Computed values

Compound; Symmetry; System; Functional; Remark; γ_surf [J/m^2]
Ga₁₆Ru₇Sc₆; Fm3̄m; (331) face; r2SCAN+rVV10; -; 1.70
SrBe8Cd7Sn16P32; P-4; (210) surface; r²SCAN; may be polar; 0.82
Ga₅NiU; P4/mmm; (100) face; r²SCAN; -; 1.27
ZrTiAl; P63/mmc; (0001) surface; r²SCAN; -; 1.99
CS₁₄; R3̄m; (022̄1) face; r2SCAN+rVV10; -; 0.16
La5RuPb2; Pbam; (100) surface; r2SCAN+rVV10; -; 0.88
Sr₆P₃N; R3̄; (314̄2) face; r²SCAN; -; 0.63
Th2Mn12P7; P-6; (10-10) surface; r²SCAN; -; 1.49
ordered Cs₀.₂₅K₀.₇₅; P6₃/mmc; (202̄1) face; r2SCAN+rVV10; -; 0.12
AgYbGe; P6̄2m; (101̄1) face; r²SCAN; -; 1.18
Al₇In₂₄BiN₃₂; P1; (11̄0) face; r²SCAN; -; 1.41
VCdCuO₄; Cmcm; (010) face; r2SCAN+U+rVV10; -; 0.71